Formula	Space group	Functional	Remark	Result
tetragonal SnRuMnTi	No. 119	DFT (r2SCAN)	-	mean Mn spin moment together with the spin it induces in its surroundings 4.08 Bohr magnetons
rhombohedral Sn4V6Y	No. 166	DFT (r2SCAN)	With all its spins parallel, the crystal lies 53 meV per spin above this order in r2SCAN, which is far more than in the model. So its spins don't follow the model, and none of these values can be relied on	mean V spin moment together with the spin it induces in its surroundings 1.8 Bohr magnetons
Li4GaRuO6	C2	DFT (r2SCAN)	-	mean Ru spin moment together with the spin it induces in its surroundings 3 Bohr magnetons
Ca2AcRuO6	Pc	DFT (r2SCAN)	-	mean Ru spin moment together with the spin it induces in its surroundings 3 Bohr magnetons
monoclinic Ru2FeRbO8	No. 12	DFT (r2SCAN)	-	mean Fe spin moment together with the spin it induces in its surroundings 4.1 Bohr magnetons; mean Ru spin moment together with the spin it induces in its surroundings 1.55 Bohr magnetons
cubic Cr4SiSe8	No. 216	DFT (r2SCAN)	-	mean Cr spin moment together with the spin it induces in its surroundings 3 Bohr magnetons
tetragonal VNbTi	No. 129	DFT (r2SCAN)	With all its spins parallel, the crystal lies 88 meV per spin above this order in r2SCAN, which is far less than in the model. So its spins don't follow the model, and none of these values can be relied on	mean V spin moment together with the spin it induces in its surroundings 2.22 Bohr magnetons
triclinic VP2O7	No. 2	r²SCAN+U	-	mean V spin moment together with the spin it induces in its surroundings 1 Bohr magnetons
rhombohedral CoRbAsO4	No. 148	r²SCAN+U	-	mean Co spin moment together with the spin it induces in its surroundings 3 Bohr magnetons
monoclinic NiLuF6	No. 12	r²SCAN+U	-	mean Ni spin moment together with the spin it induces in its surroundings 1 Bohr magnetons
triclinic Tm2CuS2O14Te2	No. 2	r²SCAN+U	-	mean Cu spin moment together with the spin it induces in its surroundings 1 Bohr magnetons
triclinic MnGe3Cl8	No. 1	r²SCAN+U+rVV10	-	mean Mn spin moment together with the spin it induces in its surroundings 5 Bohr magnetons
hexagonal GaCoSc	No. 194	DFT (r2SCAN)	-	mean Co spin moment together with the spin it induces in its surroundings 0.99 Bohr magnetons
ScCo3C	Pm-3m	DFT (r2SCAN)	-	mean Co spin moment together with the spin it induces in its surroundings 1.06 Bohr magnetons
rhombohedral RhTl2Cl6	No. 148	DFT (r2SCAN)	-	mean Rh spin moment together with the spin it induces in its surroundings 0.83 Bohr magnetons
cubic Fe2Bi2O7	No. 227	DFT (r2SCAN)	-	mean Fe spin moment together with the spin it induces in its surroundings 3.98 Bohr magnetons
orthorhombic GdCl3	No. 63	r²SCAN+rVV10	-	mean Gd spin moment together with the spin it induces in its surroundings 7 Bohr magnetons
CsBa2Cr2H11	I4/mmm	DFT (r2SCAN)	-	mean Cr spin moment together with the spin it induces in its surroundings 3 Bohr magnetons
trirutile VTa2O6	-	r²SCAN+U	-	mean V spin moment together with the spin it induces in its surroundings 3 Bohr magnetons
orthorhombic C3H7MnNO7	No. 19	r²SCAN+U+rVV10	-	mean Mn spin moment together with the spin it induces in its surroundings 5 Bohr magnetons
monoclinic Rh3CuSr2O8	No. 8	r²SCAN+U	-	mean Cu spin moment together with the spin it induces in its surroundings 1.2 Bohr magnetons
triclinic WCuO4	No. 2	r²SCAN+U	Some of its fitted couplings may be false, so none of these values can be relied on	mean Cu spin moment together with the spin it induces in its surroundings 1 Bohr magnetons
triclinic MnNaKSi4O10	No. 2	r²SCAN+U	-	mean Mn spin moment together with the spin it induces in its surroundings 5 Bohr magnetons
orthorhombic Fe2Li4O5	No. 65	DFT (r2SCAN)	-	mean Fe spin moment together with the spin it induces in its surroundings 4.7 Bohr magnetons
orthorhombic MnBiCsSe3	No. 63	DFT (r2SCAN)	-	mean Mn spin moment together with the spin it induces in its surroundings 4.93 Bohr magnetons
monoclinic FeSrTeO6	No. 5	r²SCAN+U	-	mean Fe spin moment together with the spin it induces in its surroundings 4 Bohr magnetons
rhombohedral TaCrBa2S6	No. 166	DFT (r2SCAN)	-	mean Cr spin moment together with the spin it induces in its surroundings 2.93 Bohr magnetons
rhombohedral PtNaF6	No. 148	DFT (r2SCAN)	-	mean Pt spin moment together with the spin it induces in its surroundings 0.99 Bohr magnetons
LiMnP2O7	C2	r²SCAN+U	-	mean Mn spin moment together with the spin it induces in its surroundings 4 Bohr magnetons
monoclinic RhPtSr2O6	No. 12	DFT (r2SCAN)	-	mean Rh spin moment together with the spin it induces in its surroundings 1 Bohr magnetons
rhombohedral BiGd3Pb4O14	No. 166	DFT (r2SCAN)	-	mean Gd spin moment together with the spin it induces in its surroundings 7 Bohr magnetons
tetragonal MnLi2OF3	No. 76	r²SCAN+U	-	mean Mn spin moment together with the spin it induces in its surroundings 4 Bohr magnetons